At the transition-state theory on HSE06-D3(BJ)//r2SCAN+rVV10 level, the etch step (*O)2Si(OH)2 + HF(g) + H2O(g) → (*O)SiF(OH)2 + *OH + H2O(g) (HF breaking the Si-O back bond, with H2O as the proton's relay) on α-quartz SiO2(0001) with 9.7 geminal OH groups per nm² (simulation cell with a 1.44 nm² cross-section parallel to the surface) (remark: r2SCAN+rVV10 missed its lab check on barriers; the products lie above the transition state) shows a log10 k (k in s⁻¹) at 25 °C, starting from the adsorbed state of -15.9, a log10 k (k in s⁻¹) at 250 °C, starting from the adsorbed state of -4.3 and a log10 k (k in s⁻¹) at 600 °C, starting from the adsorbed state of 1.8.
According to transition-state theory on ωB97M-V//r2SCAN+rVV10, the reaction SiH2Cl* → SiH* + HCl(g) (elimination from an adsorbed fragment; the group's Cl leaves with one of its own H atoms) at the two atoms of one dimer (Si-SiH2Cl and Si-H) on otherwise H-passivated Si(001)-2×1 surface (cell cross-section 2.36 nm² parallel to the surface) (remark: not checked against measurements) has a log10 of the rate constant in s⁻¹ from the start of the path at 400 °C of -9.2, a log10 of the rate constant in s⁻¹ from the start of the path at 600 °C of -3.9, a log10 of the rate constant in s⁻¹ from the start of the path at 800 °C of -0.6 and a log10 of the rate constant in s⁻¹ from the start of the path at 1000 °C of 1.7.